Simulation summary

According to r2SCAN, TbMgAl6 in Fm-3m (remark: 4f moments left out) has a magnetic moment of 0.00 μB/atom.
According to r2SCAN, tetragonal FeMn$_3$Ba$_2$As$_4$ in P4$_2$/mcm, no. 132 has a magnetic moment of 0.00 μB/atom.
According to r2SCAN, hexagonal Rh$_6$LuSbAs$_3$ in P$\bar{6}$m2, no. 187 has a magnetic moment of 0.00 μB/atom.
According to PBE, orthorhombic SnAu$_2$BaSe$_4$ in I222, no. 23 has a magnetic moment of 0.00 μB/atom.
At the r2SCAN level, tetragonal VN in I4$_1$md, no. 109 shows a magnetic moment of 0.00 μB/atom.
At the PBEsol level, hexagonal GaCr$_2$N in P6$_3$/mmc, no. 194 shows a magnetic moment of 0.00 μB/atom.
At the r2SCAN+rVV10 level, rhombohedral YTl$_2$NaCl$_6$ in R$\bar{3}$, no. 148 shows a magnetic moment of 0.00 μB/atom.
According to r2SCAN+rVV10, monoclinic MnOCl$_2$·2H$_2$O in C2/m, no. 12 has a magnetic moment of 0.00 μB/atom.
At the PBE level, CaMg2NiO4 in P4/mmm shows a magnetic moment of 0.00 μB/atom.
At the r2SCAN level, hexagonal PbRhLu in P$\bar{6}$2m, no. 189 shows a magnetic moment of 0.00 μB/atom.
At the r2SCAN+U level, monoclinic RuNiLiO$_4$ in P2/m, no. 10 shows a magnetic moment of 0.00 μB/atom.
According to r2SCAN, monoclinic GaNa$_5$Ge$_2$ in P2$_1$/m, no. 11 has a magnetic moment of 0.00 μB/atom.
At the r2SCAN level, CPbSm₃ in Pm3̄m (remark: 4f moments left out) shows a magnetic moment of 0.00 μB/atom.
At the r2SCAN level, BaPb2BrF5 in P4/nmm shows a magnetic moment of 0.00 μB/atom.
According to r2SCAN+U, orthorhombic GaFeZnO$_4$ in Imma, no. 74 has a magnetic moment of 0.00 μB/atom.
According to r2SCAN, B3 CaO has a magnetic moment of 0.00 μB/atom.
At the r2SCAN level, ThTe in P63/mmc shows a magnetic moment of 0.00 μB/atom.
At the r2SCAN+rVV10 level, Mn4ThN4 in I4/m shows a magnetic moment of 0.00 μB/atom.
According to r2SCANh, tetragonal SnSrO$_3$ in I4/mcm, no. 140 has a magnetic moment of 0.00 μB/atom.
According to r2SCAN, tetragonal BaTeO$_4$ in I4$_1$/a, no. 88 has a magnetic moment of 0.00 μB/atom.
At the r2SCAN+U level, Li3Mn4O8 in P2 shows a magnetic moment of 1.00 μB/atom.
According to r2SCAN+rVV10, orthorhombic CdMg$_2$AsAt$_3$ in Pmm2, no. 25 has a magnetic moment of 0.00 μB/atom.
According to PBE, tetragonal Re$_2$CaB$_2$ in I4/mmm, no. 139 has a magnetic moment of 0.00 μB/atom.
At the PBEsol level, hexagonal NiTe shows a magnetic moment of 0.00 μB/atom.